Computed values

compound  symmetry  method  result
VWAuPt  Pmmm, no. 47  PET-OMat-S (machine-learned potential)  volume 15.4 Å³/atom
Ba4Zn  I4/m  HSEsol  theoretical band gap 0.00 eV
HfRe  Pm-3m, no. 221  HSE06  density of states within about 0.2 eV of the Fermi level 0.644 states/eV per atom; mean Fermi velocity 7.491 10⁵ m/s
ordered Cs0.5Rb1.5Te0.75Se0.25  Fmm2, no. 42  N12  formation energy -0.88 eV/atom